[ωB97M-V//ωB97X-D3(BJ)] gaseous TaMeCl, name: chloro(methyl)tantalum (remark: a ground state's spin is unsure): Ta 5d share of the orbital emptied by vertical ionization = 88 %, Ta 6s share of the orbital emptied by vertical ionization = 4 %, share of the orbital emptied by vertical ionization that lies outside the free atoms' occupied shells = 5 %, root-mean-square radius of the orbital emptied by vertical ionization = 1.4 Å
[scalar-relativistic LDA] neutral He atom interacting with a neutral Ir atom in vacuum, lowest state found, E(AB) − E(A) − E(B) (remark: not checked against measurements; lacks spin-orbit coupling, which matters here): interaction energy (0.6 Å apart) = 139.3 eV, interaction energy (0.7 Å apart) = 79.35 eV, interaction energy (0.8 Å apart) = 45.92 eV, interaction energy (0.9 Å apart) = 26.44 eV, interaction energy (1 Å apart) = 14.87 eV, interaction energy (1.1 Å apart) = 8.031 eV
[GGA-PBEsol] Zn/Ta co-doped rocksalt AlN with 4.17% Zn and 2.08% Ta on the cation sites, σ = 0, single SQS configuration, Al45Zn2TaN48 (remark: the same calculation in r2SCAN+rVV10 missed its lab check): energy relative to the wurtzite phase = 220.9 meV per formula unit
[harmonic transition-state theory on optB88-vdW//rev-vdW-DF2] the reaction Ni(Cp)* → Ni* + (Cp)* on Ni(111) (remark: the same calculation in rev-vdW-DF2 missed its lab check on barriers): log10 of the forward rate constant in s⁻¹ (200 °C) = 7.1, log10 of the forward rate constant in s⁻¹ (300 °C) = 7.9, log10 of the forward rate constant in s⁻¹ (400 °C) = 8.5, log10 of the backward rate constant in s⁻¹ (300 °C, per site at unit coverages) = 9.9
[HSE06 on r2SCAN geometries] In2O3 (cubic, Ia-3) with 6.25% Mo occupancy of the In sublattice (1.9×10²¹ cm⁻³), neutral dopant in a periodic supercell, site coordinated by 6 O, undoped r2SCAN lattice parameters, site symmetry -3, without SOC (remark: not checked against measurements; another form is close in energy, and other methods may prefer it): band velocity relative to the undoped band's (corrected for the array's band folding, conduction band, at the level that one electron per dopant would reach) = 0.97, spectral weight kept by the unfolded band (conduction band, at the level that one electron per dopant would reach) = 95 %, share of the band on Mo (conduction band, at the level that one electron per dopant would reach) = 1.9 %, share of the band on the replaced atom before doping (conduction band, at the level that one electron per dopant would reach) = 3.4 %
[r²SCAN] Pca2₁ ZrO2 with 6.25% Ce on the cation sites, (111)-oriented film at -3% epitaxial strain, biaxial, one Zr30Ce2O64 special quasirandom structure, uniform switching in which polar layers become spacers and vice versa (remark: the same calculation in r2SCAN+rVV10 missed its lab check; real films switch at far lower fields): intrinsic coercive field from the path's steepest slope (forward) = 7.9 MV/cm, intrinsic coercive field from the path's steepest slope (backward) = 7.9 MV/cm
[optB88-vdW//r2SCAN+rVV10] bare Mo(110) surface, tricarbonyl(cycloheptatriene)molybdenum adsorbed on a full inhibitor layer of pyridine (bound by pyridine → C5H4N* + ½ H2; 4.6 per nm²), supercell area of 1.54 nm² (remark: not checked against measurements): molecular adsorption energy (negative if bound) = -0.73 eV
[r²SCAN] amorphous In-Ga-O with In:Ga = 2:1, O atom (bonded to 3 In at 2.05 to 2.14 Å), sample 2, generated by quenching, no defect introduced (remark: such values missed their lab check; a learned potential made the glass): quadrupole coupling C_Q of ¹⁷O = 2.32 MHz, field-gradient asymmetry η = 0.70